Calculated properties

Crystal, Case, Method, Remark, Energy change on moving the solute from a substitutional site in bulk Mo to the segregation site [eV]
bcc Mo Σ5 (210)[001] symmetrical tilt grain boundary with Si impurity, "replacing Mo at the most compressed boundary site, coverage of one solute atom per 0.89 nm²", DFT (r2SCAN), this method missed its lab check, -0.51